First-principles data

TASK predicts that a near-interfacial V_O defect (neighbor substitution: 2 Hf → 2 Al) in the all-amorphous HfO2/In2O3 heterostructure (2.0 Å into the amorphous HfO2 from interface 1) (remark: one site in one model; a metastable level in HSE06; a nearby site is lower; a lower state of another sort isn't counted; includes a wider rearrangement of the stack; the same calculation in HSE06 missed its lab check) has a defect level (+1/0) above EV of a-In2O3 of 0.40 eV.